DFT results

## wurtzite aluminum phosphide, (11-20) biaxial strain, ε = -3.6%
GFN1-xTB (tight binding) results
energy relative to the unstrained cell: 23.81 meV/atom
mean in-plane stress, positive in tension: -4.843 GPa

## WCrO6 (#123)
DFT (PBEsol) results
lattice constant a: 3.726 Å
lattice constant c: 7.371 Å
density: 5.383 g/cm³
mean distance to the nearest neighbour: 1.834 Å
shortest distance from W to its first shell of neighbours: 1.863 Å
longest distance from W to its first shell of neighbours: 1.900 Å

## ordered W0.25Mo0.75O3 (#6)
DFT-LDA results
remark: doubtful: it includes the strain energy of another functional's geometry
energy of formation: -2.27 eV/atom

## InGa3Se2S2 (#156)
PBE+D3(BJ) results
volume: 24.2 Å³/atom